Relaxed structures from a DFT study of interstitial Li at the 30° Shockley partial in Si (Fd-3m)

They can include metastable forms and reference structures, such as a clean host or a free molecule. Learned potentials proposed many of the starting structures, and made any amorphous part.

The defect in the dipole's cell (LiSi576), relaxed in r2SCAN:
577
Lattice="20.5541 -18.8822 0.9265 19.5229 18.8822 -0.7957 0 0 15.3992" pbc="T T T"
Si 11.991 9.027 -0.317
Si 27.565 9.824 -0.267
Si 16.496 5.888 -0.154
Si 25.376 6.675 -0.182
Si 25.359 9.023 -0.189
Si 14.23 9.809 -0.205
Si 14.257 12.176 -0.183
Si 21.013 2.742 -0.05
Si 16.549 3.532 -0.086
Si 23.219 3.534 -0.077
Si 23.166 5.886 -0.131
Si 18.721 6.669 -0.127
Si 18.703 9.025 -0.142
Si 20.927 9.808 -0.139
Si 20.938 12.164 -0.108
Si 23.158 12.949 -0.134
Si 16.499 12.951 -0.119
Si 23.194 15.305 -0.066
Si 16.559 15.31 -0.044
Si 18.801 16.105 -0.019
Si 12.383 -0.414 0.146
Si 18.916 -0.399 0.084
Si 14.555 0.387 0.073
Si 21.12 0.389 0.061
Si 12.427 -2.781 0.271
Si 25.76 -2.751 0.257
Si 28.088 -6.663 0.407
Si 10.29 -6.035 0.437
Si 10.287 -3.727 0.439
Si 30.326 -3.45 0.448
Si 30.323 -5.842 0.507
Si 8.05 -6.726 0.555
Si 5.879 -2.775 0.672
Si 32.599 -2.729 0.827
Si 5.954 -0.394 0.851
Si 3.789 0.408 0.941
Si 39.55 -0.409 1.065
Si 37.359 0.4 1.119
Si 4.067 2.762 1.165
Si 6.336 3.527 1.247
Si 32.83 -0.39 1.292
Si 6.38 5.892 1.323
Si 33.122 3.618 1.429
Si 33.138 5.956 1.478
Si 8.629 6.645 1.521
Si 28.696 6.717 1.607
Si 28.689 9.057 1.628
Si 10.876 9.837 1.581
Si 9.188 -0.626 1.721
Si 10.951 2.691 1.682
Si 30.912 2.889 1.664
Si 13.135 5.877 1.681
Si 26.499 5.9 1.73
Si 15.354 9.03 1.734
Si 24.25 9.801 1.746
Si 24.341 2.747 1.846
Si 13.175 3.514 1.764
Si 26.537 3.548 1.783
Si 19.838 5.882 1.806
Si 15.365 6.668 1.756
Si 22.054 6.667 1.795
Si 22.034 9.019 1.783
Si 17.586 9.81 1.78
Si 24.253 12.149 1.773
Si 17.605 12.169 1.809
Si 19.835 12.953 1.826
Si 28.831 -0.379 1.943
Si 24.475 0.395 1.94
Si 17.677 2.743 1.861
Si 19.893 3.528 1.865
Si 19.887 15.31 1.899
Si 22.113 16.106 1.883
Si 15.6 -0.402 2.045
Si 22.271 -0.401 1.977
Si 11.249 0.365 2.042
Si 17.805 0.391 2.006
Si 17.967 -16.114 2.094
Si 20.194 -15.319 2.078
Si 20.182 -3.537 2.118
Si 15.73 -2.756 2.134
Si 22.399 -2.753 2.123
Si 20.244 -12.962 2.152
Si 15.828 -12.154 2.204
Si 22.474 -12.179 2.171
Si 15.827 -9.806 2.231
Si 22.491 -9.82 2.201
Si 18.044 -9.026 2.196
Si 24.724 -9.042 2.249
Si 18.021 -6.674 2.185
Si 24.713 -6.679 2.228
Si 13.575 -5.907 2.246
Si 20.239 -5.891 2.176
Si 13.532 -3.554 2.197
Si 26.903 -3.528 2.223
Si 11.389 -9.064 2.348
Si 26.944 -5.891 2.306
Si 9.172 -2.886 2.33
Si 29.129 -2.707 2.305
Si 30.899 0.615 2.319
Si 29.201 -9.855 2.405
Si 11.378 -6.726 2.373
Si 31.449 -6.663 2.465
Si 6.943 -5.957 2.499
Si 6.963 -3.619 2.547
Si 33.698 -5.91 2.66
Si 33.746 -3.546 2.738
Si 7.258 0.363 2.7
Si 36.011 -2.775 2.814
Si 2.717 -0.407 2.859
Si 0.525 0.399 2.91
Si 36.285 -0.419 3.035
Si 34.125 0.399 3.14
Si 7.481 2.703 3.155
Si 34.202 2.777 3.308
Si 32.028 6.719 3.423
Si 9.751 3.43 3.54
Si 9.754 5.822 3.479
Si 29.788 6.027 3.54
Si 11.991 9.027 3.534
Si 29.773 3.717 3.55
Si 11.988 6.647 3.58
Si 14.228 9.813 3.648
Si 27.581 9.81 3.581
Si 14.317 2.733 3.729
Si 27.637 2.771 3.71
Si 16.491 5.883 3.697
Si 23.176 5.885 3.716
Si 18.716 6.667 3.723
Si 25.387 6.677 3.665
Si 18.703 9.024 3.706
Si 25.366 9.026 3.659
Si 20.927 9.809 3.711
Si 14.251 12.182 3.673
Si 20.944 12.166 3.739
Si 16.493 12.954 3.737
Si 23.166 12.951 3.714
Si 27.69 0.407 3.837
Si 21.022 2.743 3.797
Si 16.542 3.526 3.766
Si 23.228 3.532 3.77
Si 16.547 15.313 3.815
Si 23.215 15.308 3.779
Si 18.787 16.106 3.838
Si 18.956 -0.397 3.922
Si 25.521 -0.401 3.91
Si 21.16 0.39 3.9
Si 21.278 -16.116 3.996
Si 16.889 -15.31 4.043
Si 23.521 -15.323 4.023
Si 19.061 -2.75 4.033
Si 14.443 0.384 3.953
Si 16.922 -12.954 4.112
Si 23.579 -12.964 4.099
Si 19.142 -12.171 4.087
Si 19.15 -9.815 4.117
Si 21.375 -9.034 4.123
Si 21.355 -6.678 4.109
Si 16.908 -5.893 4.111
Si 23.581 -5.899 4.138
Si 16.853 -3.541 4.058
Si 23.526 -3.543 4.07
Si 12.42 -2.777 4.128
Si 25.746 -2.747 4.11
Si 12.231 -0.431 4.051
Si 25.822 -12.19 4.165
Si 12.511 -9.831 4.244
Si 25.846 -9.823 4.188
Si 14.717 -9.029 4.166
Si 14.698 -6.68 4.159
Si 28.086 -9.042 4.303
Si 28.092 -6.663 4.256
Si 10.247 -5.915 4.294
Si 10.229 -3.554 4.303
Si 30.343 -3.456 4.291
Si 8.047 -6.726 4.406
Si 30.33 -5.844 4.353
Si 5.919 -2.794 4.514
Si 6.133 -0.432 4.639
Si 32.627 -2.739 4.657
Si 3.925 0.39 4.746
Si 30.934 0.609 4.768
Si 32.988 -0.41 5.03
Si 39.491 -0.408 4.954
Si 37.298 0.398 5.019
Si 4.086 2.754 5.004
Si 6.349 3.517 5.08
Si 6.388 5.885 5.164
Si 33.133 3.62 5.253
Si 33.142 5.957 5.324
Si 30.933 2.872 5.375
Si 8.633 6.643 5.366
Si 10.875 9.839 5.432
Si 10.924 2.677 5.548
Si 13.126 5.866 5.534
Si 28.692 6.723 5.502
Si 28.688 9.06 5.502
Si 13.159 3.499 5.618
Si 26.53 3.553 5.635
Si 26.494 5.904 5.588
Si 15.359 6.66 5.607
Si 22.056 6.666 5.64
Si 15.353 9.024 5.582
Si 22.034 9.018 5.631
Si 17.586 9.805 5.628
Si 24.25 9.799 5.595
Si 24.249 12.147 5.626
Si 28.971 -0.365 5.693
Si 17.682 2.744 5.707
Si 24.336 2.747 5.705
Si 19.897 3.529 5.711
Si 19.84 5.883 5.653
Si 17.609 12.164 5.656
Si 19.839 12.952 5.672
Si 19.894 15.309 5.742
Si 22.123 16.107 5.723
Si 17.83 0.392 5.827
Si 24.44 0.394 5.83
Si 20.186 -15.318 5.935
Si 15.634 -0.403 5.851
Si 22.246 -0.402 5.855
Si 17.957 -16.115 5.954
Si 20.24 -12.961 6.005
Si 22.47 -12.175 6.024
Si 18.044 -9.025 6.047
Si 18.019 -6.673 6.039
Si 20.236 -5.892 6.028
Si 13.539 -3.558 6.045
Si 20.179 -3.538 5.971
Si 15.736 -2.756 5.975
Si 22.394 -2.754 5.976
Si 11.095 0.346 5.992
Si 15.83 -12.152 6.05
Si 15.827 -9.804 6.081
Si 22.491 -9.816 6.052
Si 24.725 -9.036 6.101
Si 24.717 -6.673 6.077
Si 13.58 -5.91 6.089
Si 26.916 -3.515 6.067
Si 29.151 -2.695 6.138
Si 11.389 -9.067 6.173
Si 11.382 -6.73 6.173
Si 26.951 -5.882 6.152
Si 29.202 -9.856 6.254
Si 31.444 -6.66 6.319
Si 9.146 -2.875 6.309
Si 6.937 -5.961 6.354
Si 6.945 -3.623 6.426
Si 33.689 -5.901 6.518
Si 33.731 -3.533 6.601
Si 35.993 -2.767 6.675
Si 2.777 -0.406 6.657
Si 0.584 0.398 6.721
Si 7.093 0.391 6.654
Si 36.158 -0.403 6.932
Si 9.145 -0.622 6.964
Si 33.954 0.424 7.04
Si 7.451 2.721 7.024
Si 34.162 2.785 7.161
Si 9.747 5.827 7.333
Si 32.029 6.721 7.27
Si 9.735 3.439 7.396
Si 29.839 3.554 7.374
Si 29.829 5.913 7.382
Si 11.984 6.647 7.43
Si 11.991 9.026 7.382
Si 27.566 9.824 7.432
Si 27.651 2.769 7.549
Si 16.497 5.888 7.546
Si 25.376 6.675 7.517
Si 25.359 9.023 7.51
Si 14.23 9.809 7.495
Si 14.257 12.177 7.517
Si 27.833 0.424 7.628
Si 14.331 2.734 7.575
Si 21.013 2.742 7.649
Si 16.55 3.532 7.614
Si 23.219 3.534 7.622
Si 23.167 5.886 7.568
Si 18.721 6.669 7.572
Si 18.704 9.025 7.557
Si 20.927 9.808 7.561
Si 20.938 12.164 7.591
Si 23.158 12.949 7.566
Si 16.499 12.952 7.581
Si 23.194 15.305 7.633
Si 25.625 -0.397 7.729
Si 16.559 15.311 7.655
Si 18.801 16.106 7.681
Si 21.292 -16.116 7.839
Si 12.383 -0.414 7.845
Si 18.917 -0.399 7.783
Si 14.555 0.387 7.772
Si 21.12 0.388 7.761
Si 16.865 -15.315 7.897
Si 23.533 -15.325 7.863
Si 23.585 -12.966 7.942
Si 19.136 -12.173 7.938
Si 16.845 -3.539 7.91
Si 23.533 -3.537 7.918
Si 19.053 -2.751 7.884
Si 16.913 -12.958 7.963
Si 25.827 -12.196 8.01
Si 19.15 -9.816 7.967
Si 25.848 -9.827 8.035
Si 14.711 -9.032 8.016
Si 21.375 -9.033 7.974
Si 14.687 -6.683 8.012
Si 21.359 -6.676 7.958
Si 16.899 -5.892 7.962
Si 23.585 -5.894 7.986
Si 12.427 -2.781 7.97
Si 25.758 -2.746 7.955
Si 12.496 -9.816 8.094
Si 28.088 -6.663 8.106
Si 10.29 -6.036 8.136
Si 10.288 -3.727 8.139
Si 30.326 -3.447 8.145
Si 28.086 -9.044 8.152
Si 30.322 -5.839 8.206
Si 8.05 -6.727 8.254
Si 5.879 -2.776 8.371
Si 32.596 -2.721 8.525
Si 5.953 -0.395 8.55
Si 3.788 0.407 8.641
Si 39.551 -0.409 8.766
Si 37.361 0.398 8.818
Si 4.067 2.762 8.864
Si 6.336 3.527 8.946
Si 32.825 -0.38 8.973
Si 6.38 5.891 9.023
Si 33.117 3.613 9.126
Si 33.136 5.952 9.175
Si 8.629 6.645 9.221
Si 30.906 2.884 9.341
Si 28.696 6.72 9.304
Si 28.689 9.058 9.329
Si 10.876 9.838 9.28
Si 9.188 -0.626 9.42
Si 10.951 2.691 9.382
Si 13.135 5.877 9.38
Si 26.499 5.903 9.43
Si 15.354 9.03 9.433
Si 24.251 9.801 9.445
Si 24.341 2.748 9.546
Si 13.175 3.514 9.463
Si 26.536 3.552 9.476
Si 19.838 5.882 9.506
Si 15.365 6.668 9.456
Si 22.055 6.667 9.494
Si 22.034 9.019 9.482
Si 17.586 9.81 9.479
Si 24.254 12.149 9.472
Si 17.605 12.169 9.509
Si 19.835 12.953 9.526
Si 28.82 -0.384 9.63
Si 24.474 0.395 9.637
Si 17.678 2.743 9.561
Si 19.894 3.528 9.564
Si 19.887 15.31 9.598
Si 22.113 16.106 9.582
Si 15.601 -0.402 9.745
Si 22.271 -0.4 9.678
Si 11.249 0.365 9.742
Si 17.805 0.391 9.706
Si 17.968 -16.115 9.792
Si 20.193 -15.319 9.778
Si 20.182 -3.536 9.818
Si 15.731 -2.756 9.833
Si 22.399 -2.753 9.823
Si 20.244 -12.963 9.852
Si 15.826 -12.155 9.903
Si 22.474 -12.18 9.87
Si 15.826 -9.807 9.93
Si 22.491 -9.82 9.901
Si 18.043 -9.026 9.895
Si 24.723 -9.042 9.949
Si 18.021 -6.674 9.884
Si 24.711 -6.68 9.927
Si 13.575 -5.907 9.946
Si 20.238 -5.891 9.875
Si 13.532 -3.554 9.897
Si 26.9 -3.53 9.92
Si 30.881 0.616 9.908
Si 11.389 -9.063 10.047
Si 26.942 -5.892 10.004
Si 9.172 -2.886 10.03
Si 29.124 -2.709 10.001
Si 29.201 -9.855 10.104
Si 11.378 -6.726 10.072
Si 31.449 -6.662 10.163
Si 6.943 -5.958 10.199
Si 6.963 -3.619 10.247
Si 33.697 -5.907 10.359
Si 33.743 -3.542 10.433
Si 7.257 0.363 10.399
Si 36.011 -2.775 10.513
Si 2.717 -0.408 10.56
Si 0.526 0.398 10.611
Si 36.286 -0.42 10.735
Si 34.123 0.39 10.825
Si 7.481 2.703 10.854
Si 34.204 2.769 11
Si 32.029 6.719 11.119
Si 9.751 3.43 11.239
Si 29.774 3.721 11.226
Si 9.754 5.822 11.179
Si 29.789 6.03 11.239
Si 11.991 9.028 11.233
Si 11.988 6.647 11.279
Si 14.228 9.813 11.347
Si 27.581 9.81 11.282
Si 14.318 2.733 11.429
Si 27.637 2.78 11.404
Si 16.491 5.883 11.397
Si 23.176 5.886 11.416
Si 18.717 6.667 11.422
Si 25.387 6.678 11.364
Si 18.703 9.024 11.406
Si 25.366 9.027 11.36
Si 20.927 9.809 11.41
Si 14.251 12.182 11.371
Si 20.944 12.165 11.439
Si 16.493 12.954 11.437
Si 23.166 12.951 11.413
Si 27.686 0.417 11.517
Si 21.022 2.743 11.498
Si 16.542 3.526 11.466
Si 23.229 3.533 11.47
Si 16.547 15.313 11.513
Si 23.216 15.308 11.479
Si 18.787 16.106 11.537
Si 18.957 -0.396 11.622
Si 25.52 -0.4 11.609
Si 21.16 0.391 11.6
Si 21.278 -16.116 11.695
Si 16.888 -15.311 11.74
Si 23.521 -15.323 11.723
Si 19.061 -2.75 11.733
Si 14.443 0.384 11.653
Si 16.922 -12.955 11.809
Si 23.579 -12.964 11.798
Si 19.142 -12.172 11.785
Si 19.15 -9.815 11.817
Si 21.375 -9.034 11.823
Si 21.355 -6.678 11.809
Si 16.909 -5.893 11.81
Si 23.581 -5.899 11.837
Si 16.854 -3.541 11.758
Si 23.526 -3.542 11.77
Si 12.42 -2.777 11.827
Si 25.746 -2.747 11.808
Si 12.231 -0.431 11.751
Si 25.821 -12.191 11.865
Si 12.511 -9.832 11.943
Si 25.846 -9.823 11.887
Si 14.717 -9.029 11.865
Si 14.698 -6.68 11.859
Si 28.086 -9.043 12.002
Si 28.091 -6.664 11.954
Si 10.247 -5.915 11.993
Si 10.228 -3.554 12.002
Si 30.34 -3.459 11.985
Si 8.047 -6.726 12.107
Si 30.33 -5.847 12.052
Si 5.919 -2.794 12.214
Si 6.133 -0.432 12.338
Si 32.623 -2.739 12.354
Si 3.925 0.39 12.446
Si 30.923 0.609 12.358
Si 32.977 -0.406 12.718
Si 39.491 -0.408 12.656
Si 37.297 0.399 12.717
Si 4.086 2.754 12.704
Si 6.349 3.517 12.78
Si 33.142 3.62 12.946
Si 6.388 5.885 12.864
Si 30.937 2.878 13.049
Si 33.145 5.957 13.019
Si 8.633 6.644 13.066
Si 10.875 9.839 13.132
Si 10.924 2.677 13.247
Si 13.125 5.867 13.234
Si 28.692 6.723 13.2
Si 28.689 9.06 13.203
Si 13.159 3.499 13.317
Si 26.531 3.554 13.331
Si 26.494 5.905 13.289
Si 15.358 6.66 13.306
Si 22.056 6.667 13.34
Si 15.353 9.024 13.281
Si 22.034 9.018 13.331
Si 17.586 9.805 13.328
Si 24.249 9.799 13.295
Si 24.249 12.147 13.327
Si 28.961 -0.379 13.367
Si 17.682 2.745 13.407
Si 24.336 2.748 13.405
Si 19.897 3.53 13.411
Si 19.84 5.884 13.353
Si 17.609 12.164 13.355
Si 19.839 12.952 13.372
Si 19.894 15.309 13.441
Si 22.123 16.107 13.423
Si 17.829 0.393 13.527
Si 24.442 0.396 13.529
Si 20.186 -15.319 13.635
Si 15.634 -0.403 13.551
Si 22.247 -0.402 13.556
Si 17.957 -16.115 13.651
Si 20.239 -12.961 13.704
Si 15.832 -12.152 13.748
Si 22.47 -12.175 13.723
Si 18.044 -9.025 13.746
Si 18.019 -6.673 13.738
Si 20.237 -5.892 13.728
Si 13.539 -3.557 13.745
Si 20.179 -3.537 13.671
Si 15.736 -2.756 13.675
Si 22.395 -2.754 13.676
Si 11.094 0.346 13.692
Si 15.827 -9.804 13.78
Si 22.491 -9.816 13.751
Si 24.725 -9.036 13.8
Si 24.717 -6.673 13.777
Si 13.58 -5.91 13.788
Si 26.914 -3.517 13.766
Si 29.153 -2.704 13.837
Si 11.389 -9.066 13.872
Si 11.382 -6.73 13.873
Si 26.952 -5.884 13.851
Si 29.202 -9.856 13.953
Si 31.444 -6.661 14.018
Si 9.146 -2.875 14.008
Si 6.937 -5.96 14.054
Si 6.945 -3.623 14.126
Si 33.689 -5.902 14.217
Si 33.73 -3.533 14.297
Si 35.993 -2.771 14.374
Si 2.778 -0.406 14.357
Si 0.584 0.398 14.42
Si 7.093 0.392 14.353
Si 36.158 -0.408 14.631
Si 9.145 -0.622 14.664
Si 33.949 0.424 14.736
Si 7.451 2.721 14.724
Si 34.164 2.79 14.86
Si 9.746 5.827 15.033
Si 32.039 6.723 14.968
Li 30.83 0.853 15.053
Si 9.735 3.439 15.095
Si 29.838 3.563 15.076
Si 29.838 5.926 15.082
Si 11.984 6.647 15.13
Si 27.648 2.769 15.249
Si 27.832 0.421 15.329
Si 14.331 2.734 15.275
Si 25.62 -0.404 15.429
Si 21.292 -16.116 15.539
Si 16.87 -15.314 15.596
Si 23.533 -15.325 15.563
Si 23.585 -12.966 15.642
Si 19.137 -12.174 15.638
Si 16.845 -3.539 15.61
Si 23.533 -3.537 15.618
Si 19.053 -2.751 15.584
Si 16.913 -12.956 15.662
Si 25.827 -12.196 15.709
Si 19.15 -9.816 15.667
Si 25.848 -9.827 15.735
Si 14.713 -9.032 15.716
Si 21.375 -9.033 15.673
Si 14.688 -6.682 15.712
Si 21.359 -6.676 15.658
Si 16.899 -5.892 15.662
Si 23.586 -5.895 15.686
Si 12.497 -9.813 15.793
Si 28.086 -9.044 15.852
